Calculated properties

We ran transition-state theory on r2SCAN+rVV10 (no better than guessing on published processes) on the initial uptake of MoF6 with no inhibitor on bare Ru(0001) vs. amorphous Si₃N₄, NH₂ and NH densities 4.3 and 4.3 nm⁻² (precursor partial pressure 10 Pa) (remark: this method missed its lab check on sticking probabilities; first steps on ideal surfaces, not a film's selectivity; one patch of a glass that a learned potential made; the slab has a lower form; this approach missed its lab check on selectivity) and found that its log10 of the uptake rate on Ru(0001) over that on Si3N4 (250 °C) is 0.2, its log10 of the uptake rate on Ru(0001) over that on Si3N4 (400 °C) is 1.0 and its log10 of the uptake rate on Ru(0001) over that on Si3N4 (550 °C) is 1.6.